| Formula | Space group | System | Theory | Remark | Result |
|---|---|---|---|---|---|
| Ti2Fe2Ir2SnAl | P-4m2 | -3% uniaxial strain along [110] | HISS | - | magnetic moment 0.13 μB per atom |
| PtMo2Se2Te4 | P-6m2 | - | r2SCAN+rVV10 | - | lattice constant a 3.557 Å; lattice constant c 20.84 Å; density 7.673 g/cm³; mean distance to the nearest neighbour 2.666 Å; shortest distance from Te to its first shell of neighbours 2.726 Å; longest distance from Te to its first shell of neighbours 2.726 Å |
| Y₃ZnGa₂ | I4/mmm | -1.5% biaxial strain in the (001) plane | r²SCAN | - | lattice constant a 4.959 Å; lattice constant c 21.78 Å; density 5.847 g/cm³; mean distance to the nearest neighbour 3.059 Å; shortest distance from Y to its first shell of neighbours 3.047 Å; longest distance from Y to its first shell of neighbours 3.096 Å |
| Ti2WRu3Si3 | Amm2 | - | OFR2 | - | density of states within about 0.2 eV of the Fermi level 0.688 states/eV per atom |
| LaCr₂Si₂ | I4/mmm | -1.6% uniaxial strain along [110] | GGA-PBEsol | - | lattice constant a 3.989 Å; lattice constant c 10.73 Å; density 5.815 g/cm³; mean distance to the nearest neighbour 2.563 Å; shortest distance from La to its first shell of neighbours 3.078 Å; longest distance from La to its first shell of neighbours 3.344 Å |
| CoNiCu | P3m1 | at 12 GPa | GGA-PBEsol | - | change in volume -5.019 % |
| SrSbO₃ | C2/m | - | r²SCAN | - | electron effective mass 0.34 electron masses |
| IrTi₄Al₅ | P4/mmm | - | PET-OMat-S (machine-learned potential) | without LO-TO splitting | highest zone-center phonon 358 cm⁻¹ |
| KSbBr₄ | C2/m | - | rev-vdW-DF2 | - | hole mass (harmonic mean over directions) 0.912 m_e; shear modulus (Hill average) 7.10 GPa; Young's modulus (Hill average) 18.10 GPa; Poisson's ratio (Hill average) 0.274 |
| La₄RhAu₂In | R3̄m | - | r²SCAN | - | volume 26.7 Å³ per atom |
| RbKLiP | P63mc | - | r²SCAN | doubtful: it relaxed to a cell whose proportions differ from the given one's by over 8% | volume 29.9 Å³ per atom |
| AsSeF | P6₃mc | - | GGA-PBEsol | - | volume 19.4 Å³ per atom |